Computed values

Formula  Symmetry  System  Method  Remark  Result
SiMe2(NMe2)2 adsorbed on amorphous SiO2 with 4.1 Si-CH3 per nm²  -  molecular adsorbate, areal density 0.69 nm⁻²  rev-vdW-DF2//r2SCAN+rVV10  not checked against measurements; one small patch, and a learned potential made the glass  adsorption energy (negative if bound) -0.59 eV
gas-phase dissociative ionization e⁻ + ZrCp2Cl2 → ZrCpCl2⁺ + Cp + 2 e⁻  -  -  B2GP-PLYP-D3(BJ)//ωB97X-D3(BJ)  not checked against measurements  thermochemical threshold energy at 0 K 10.84 eV
Heusler Cu2HfAl  Fm-3m  r2SCAN structure  PBEsol  -  mean Fermi velocity 7.67 ×10⁵ m/s
bare anatase TiO2(101)  -  ordered monolayer of the thiol C10H5F17S (R-SH → RS* + H*, R = 1H,1H,2H,2H-perfluorodecyl, H* on a surface anion), 2.58 molecules per nm², 1 per cell  rev-vdW-DF2  this kind of calculation missed its lab check; protons moved, so the layer isn't quite the equation's product  monolayer thickness (from the uncoated surface's top atom to the molecules', not counting H) 10.9 Å